DFT results

formula & symmetry & case & theory & remark & result \\
\hline
monoclinic Al$_{2}$Ga$_{4}$P$_{5}$N & C2 & Pb$_{Al}$ center, on 1 of 6 sublattice sites & r²SCAN & - & substitution energy E$_{sub}$ 3.03 eV \\
SnGe7C4 & Cm & Ga substituting for C (site 2 of 4), 8.33% Ga & PBE & - & density of electronic states g(E) within roughly 0.4 eV on either side of the Fermi level 0.109 states/eV per atom \\
trigonal AlInAsSb & P3m1 & - & r²SCAN & - & heat of formation -0.35 eV atom⁻¹ \\
(11$\bar{2}$0) trigonal SrGeTeS$_{6}$ surface & P312 & 6.3-Å-thick slab & PBE & doubtful: the cells may differ in a second way, such as a distortion that only some of them made, so their differences needn't come from the stated change & specific surface energy -0.28 J m⁻² \\
(100) orthorhombic Pt$_{2}$GeSi surface & Pmn2$_{1}$ & 9.1-Å-thick slab & AM05 & - & work function Φ 4.81 eV \\
SiP (silicon phosphide) & - & As$_{P}$ center (site 3 of 3) in a sheet, on 1 of 18 sublattice sites & LDA & doubtful & electron affinity χ 4.19 eV \\
(010) monoclinic BiIn$_{2}$Ag$_{3}$O$_{6}$ surface & C2/m & 10.2-Å-thick slab & vdW-DF-cx & - & calculated E$_{g}$ 1.60 eV \\
monoclinic MgNaBO$_{3}$ & C2/c & Ge$_{B}$ center, 25% Ge doping & r²SCAN & - & lattice constant a 5.054 Å; unit cell dimension b 8.924 Å; length of lattice vector c 5.714 Å; average distance from the impurity site to the 3 nearest atoms 1.750 Å; volumetric strain based on volume per atom 8.655 % \\
monoclinic NiFeB$_{2}$ & P2$_{1}$/m & - & PBEsol & - & cell volume per atom 7.7 A^3/atom \\
Si2CGe & Pmn21 & (110) surface, 12.7 Å film & PBE & - & mean nearest-neighbour (NN) spacing 2.012 Å; vertical distance between the film's topmost and bottommost nuclei 11.05 Å; separation of the closest pair of atoms 1.816 Å \\
tetragonal TiHfSi$_{2}$O$_{8}$ & I$\bar{4}$m2 & V$_{Si}^{×}$ center (site 1 of 2), supercell of 36 atoms & PBE & doubtful & total spin magnetic moment of the cell 4 μ_B; maximum site-projected spin moment 1.027 μ_B \\
(001) monoclinic In$_{2}$Ni$_{3}$Sb$_{2}$ surface & C2/m & 5.0-Å-thick slab & r²SCAN & - & calculated E$_{g}$ 0.00 eV \\